First-principles data

compound	case	functional	remark	E_A (Arrhenius) for volatile product desorption at 250 °C [eV]	log10 of the desorption rate constant of the gaseous product in s⁻¹ at 250 °C
amorphous HfO₂ with 6.7×10¹⁴ OH/cm²	reaction O-H* + WF6 → O-WF5* + HF, 1.19 nm² cell, gas at 10 Pa	transition-state theory on HSE06-D3(BJ)//r²SCAN+rVV10	not checked against measurements; one patch of a glass that a learned potential made	0.60	10.3